Simulation summary

Cu1 Hf1 Sc1 [I4mm] was studied in r²SCAN, where its density of states N(E) averaged over approximately EF ± 0.2 eV equals 1.330 states/eV per atom and its mean Fermi velocity ⟨vF⟩ equals 2.284 10⁵ m/s. Within GGA-PBEsol, the (110) surface of SrCaPtAu [F-43m] (7.6 Å film) (remark: doubtful) is found to have a density of states N(E) averaged over approximately EF ± 0.2 eV of 0.404 states/eV per atom. Ga3 La1 [C2/m] was studied in PBEsol+D3(BJ), where its density of states N(E) averaged over approximately EF ± 0.2 eV equals 0.250 states/eV per atom. Within GGA-PBEsol, a Ca2 Ga2 La1 Zn2(11-20) slab [R-3m] (thickness t = 6.6 Å) is found to have a density of states N(E) averaged over approximately EF ± 0.2 eV of 0.884 states/eV per atom.